First-principles data

Calculations on Sr₃In₄Ge₂ [No. 12] with PET-OMAD-S (machine-learned potential) yield a softest optical mode frequency at q = 0 (negative if unstable) of 48.44 1/cm.

Calculations on Au₃SnBi₃ [No. 148] with MACE-MPA-0 (machine-learned potential) yield a softest optical mode frequency at q = 0 (negative if unstable) of 10.42 1/cm.

With DFT (PBEsol), we obtain for WRhNi₆ [No. 139] a softest optical mode frequency at q = 0 (negative if unstable) of 125.3 1/cm.

Calculations on Zr₆Zn₅In [No. 71] with DFT (PBEsol) yield a softest optical mode frequency at q = 0 (negative if unstable) of 81.23 1/cm.

Calculations on Zr₂Ti₂BiSb [No. 107] with PET-MAD-S 1.6 (machine-learned potential) yield a softest optical mode frequency at q = 0 (negative if unstable) of 66.09 1/cm.

With MACE-MPA-0 (machine-learned potential), we obtain for Hf₅MnFe₄ [No. 123] a softest optical mode frequency at q = 0 (negative if unstable) of 48.16 1/cm.

With SevenNet-l3i5+D3(BJ) (machine-learned potential), we obtain for ordered MoS₁.₅Te₀.₅ [No. 12] a softest optical mode frequency at q = 0 (negative if unstable) of 12.07 1/cm.

With EAM (force field), we obtain for Ti₄CuAl₃ [No. 160] a softest optical mode frequency at q = 0 (negative if unstable) of 32.45 1/cm.